compound; space group; case; functional; remark; result
orthorhombic YVO₃(001) surface; -; 7.8 Å slab; HSE06; doubtful: it includes the strain energy of another functional's geometry; surface energy 1.55 J/m2
Ga₂TaSbO₈; Cmmm; neutral Vac_O (next to 2 Ga and 1 Ta), 24-atom cell, chemical potentials of the pure elements; PBEsol; -; E_f 4.74 eV
Ba₃Sb₂P; P6̄2m; -; r²SCAN; -; formation energy from the elements -1.22 eV atom⁻¹
Cs₂PdAuO₄(010) surface; Amm2; 13.0 Å slab; BEEF-vdW; doubtful: it includes the strain energy of another functional's geometry; surface energy 0.22 J/m2
Hf4In2BN; P-3m1; -; PET-MAD-S 1.6 (machine-learned potential); -; formation energy from the elements -0.83 eV atom⁻¹
Y₂ZnIn(110) surface; P4/mmm; 12.7 Å slab; LDA (VWN); doubtful: it includes the strain energy of another functional's geometry; surface energy 1.22 J/m2
TlGeI₃(010) surface; Pnma; 4.3 Å slab; sX-LDA; -; calculated E_gap 3.08 eV
TiRuRhIn; F4̄3m; -; PBEsol; -; "DOS near E_F (about ±0.2 eV) 0.150 states/eV per atom; G_VRH 94.22 GPa; VRH Young's modulus 245.9 GPa; single-crystal elastic constant C11 323.3 GPa; single-crystal elastic constant C12 153.2 GPa; single-crystal elastic constant C44 100.9 GPa"
NiAgIn₂(010) surface; Imm2; 4.3 Å slab; HSE06; doubtful: the cells may differ in a second way, such as a distortion that only some of them made, so their differences needn't come from the stated change; E_vac − E_F 3.98 eV
Fe₁₃Ge₃; Pm3̄m; -; PET-OMat-S (machine-learned potential); -; volume 11.7 Å^3/atom
ordered ScCoGe₀.₅Si₀.₅; P4mm; -; HSE06; -; DOS near E_F (about ±0.4 eV) 0.294 states/eV per atom
YbIn₃(111) surface; Pm3̄m; 7.9 Å slab; r2SCAN+SOC; -; surface energy 0.77 J/m2